formula & system & method & remark & E(pre-reaction complex) − E(surface) − E(gas-phase reactant) [eV] & overall reaction energy ΔE (isolated reactants → isolated products) [eV] & net energy change from isolated reactants to isolated products at the most favorable site examined [eV] & energy of the adsorbed products relative to the separated reactants, prior to desorption [eV] & energy required to desorb the gaseous product [eV] \\
\hline
OH-terminated α-cristobalite SiO2(101) with 4.9 OH nm⁻² as single silanols & reaction O-H* + Ta(OEt)5 → O-Ta(OEt)4* + EtOH (first ligand exchange), 1.63 nm² supercell & r2SCAN+rVV10 & not checked against measurements & -1.67 & -0.92 & -1.46 & -2.09 & 1.17 \\